Simulation summary

[r²SCAN + Landauer transport] O solute at the fcc Cu Σ3 (111)[1-10] STGB (coherent twin), interstitial occupancy, solute areal density of 1.51×10¹⁴ cm⁻² (remark: this method missed its lab check on pure metals' clean boundaries; may not be converged): specific resistance added to the clean boundary's = 0.175 fΩ m², specific resistance = 0.201 fΩ m², mean electron reflection probability = 18.3 %, Landauer conductance per area = 0.9111 ×10¹⁵ S/m²
[LAK + Landauer transport] Ti at the symmetric tilt GB in hcp Ru with boundary plane (11-21) and tilt axis [1-100], Ru-site substitution, solute areal density 4.77 nm⁻² (remark: the same calculation in r2SCAN missed its lab check on pure metals' clean boundaries; may not be converged): specific resistance added to the clean boundary's = 0.254 fΩ m², specific resistance = 0.652 fΩ m², mean electron reflection probability = 50.6 %, Landauer conductance per area = 0.7769 ×10¹⁵ S/m²
[PBEsol + Landauer transport] Cl at the Σ3 (111)[1-10] symmetric tilt grain boundary in bcc Mo, substituting for Mo, 1.45 solute atoms per nm² (remark: the same calculation in r2SCAN missed its lab check on pure metals' clean boundaries; may not be converged): specific resistance added to the clean boundary's = 0.068 fΩ m², specific resistance = 0.841 fΩ m², mean electron reflection probability = 51.3 %, Landauer conductance per area = 0.6100 ×10¹⁵ S/m²
[PBEsol+SOC + Landauer transport] nitrogen at a Σ5 coincidence-site-lattice symmetric tilt boundary in fcc Ir, (210) plane and [001] tilt axis, interstitial occupancy, solute areal density of 3.03×10¹⁴ cm⁻² (remark: the same calculation in r2SCAN missed its lab check on pure metals' clean boundaries; the solute changed the boundary's structure; may not be converged): specific resistance added to the clean boundary's = 0.171 fΩ m², specific resistance = 0.669 fΩ m², mean electron reflection probability = 56.7 %, Landauer conductance per area = 0.8470 ×10¹⁵ S/m²
[LAK + Landauer transport] CsCl-type RuAl bicrystal with Mg-for-Al substitution at its Σ5 (310)[001] symmetric tilt boundary, 3.55 at/nm² of solute (remark: the same calculation in r2SCAN missed its lab check on pure metals' clean boundaries; may not be converged): specific resistance added to the clean boundary's = 0.1 fΩ m², specific resistance = 2.67 fΩ m², mean electron reflection probability = 77.7 %, Landauer conductance per area = 0.2905 ×10¹⁵ S/m²
[PBEsol + Landauer transport] Σ3 (112)[1-10] symmetric tilt grain boundary of CsCl-structured NiAl with substitutional W on Al sites, 4.98 at/nm² of solute (remark: the same calculation in r2SCAN missed its lab check on pure metals' clean boundaries; the solute changed the boundary's structure; may not be converged): specific resistance added to the clean boundary's = 1.16 fΩ m², specific resistance = 1.44 fΩ m², mean electron reflection probability = 60.2 %, Landauer conductance per area = 0.4176 ×10¹⁵ S/m²
[r²SCAN + Landauer transport] Al at the Σ9 (221)[1-10] symmetric tilt grain boundary in fcc Rh, substituting for Rh, 1.15 solute atoms per nm² (remark: this method missed its lab check on pure metals' clean boundaries; may not be converged): specific resistance added to the clean boundary's = 0.059 fΩ m², specific resistance = 0.463 fΩ m², mean electron reflection probability = 51.1 %, Landauer conductance per area = 1.103 ×10¹⁵ S/m²
[r²SCAN + Landauer transport] Ag substituting for Si at the (011) twin boundary in C54 TiSi2, 3.53 solute atoms per nm², with a the shortest axis and c the longest (remark: this method missed its lab check on pure metals' clean boundaries; may not be converged): specific resistance added to the clean boundary's = 1.04 fΩ m², specific resistance = 1.87 fΩ m², mean electron reflection probability = 53.3 %, Landauer conductance per area = 0.2853 ×10¹⁵ S/m²